HSE06 gives Sn2GeS4 (P21/m) a calculated bandgap energy of 1.7 eV.

HSE06 predicts that triclinic C28H20N4O10 (P-1) has a calculated bandgap energy of 1.6 eV.

HSE06 predicts that rhombohedral Na1 Nd1 Te2 (R-3m) (remark: 4f levels left out) has a calculated bandgap energy of 1.7 eV.

HSE06 predicts that triclinic B1 Ge3 H4 N1 O8 (P-1) has a calculated bandgap energy of 5.3 eV.

HSE06 predicts that RbLi2BiI6 (R-3) has a calculated bandgap energy of 3.7 eV.

HSE06 gives monoclinic Ca2 O6 Ru1 Y1 (Pc) a calculated bandgap energy of 2.9 eV.

HSE06 gives tetragonal Ac1 At1 Bi2 O4 (P4/mmm) a calculated bandgap energy of 1.1 eV.

HSE06 predicts that rhombohedral Fe1 Na2 O6 Te1 (R3) has a calculated bandgap energy of 1.6 eV.

r²SCAN gives orthorhombic Rh5 W1 (Cmmm) a calculated bandgap energy of 0.0 eV.

HSE06 predicts that orthorhombic Co1 F5 Fr1 O1 Ti1 (Imma) has a calculated bandgap energy of 3.6 eV.

HSE06 predicts that monoclinic ordered VI1.5Br0.5 (C2/m) has a calculated bandgap energy of 3.7 eV.

HSE06 predicts that tetragonal O8 Pa1 V2 Y1 (I-4m2) has a calculated bandgap energy of 1.5 eV.

HSE06 predicts that VCrAs4 (Cm) has a calculated bandgap energy of 0.0 eV.

HSE06 predicts that tetragonal Ca1 Co2 O4 (I41/a) has a calculated bandgap energy of 2.9 eV.

HSE06 gives monoclinic Mo1 Na5 O5 (C2/m) a calculated bandgap energy of 1.9 eV.

HSE06 gives NiMnSc2O6 (P21/c) a calculated bandgap energy of 3.1 eV.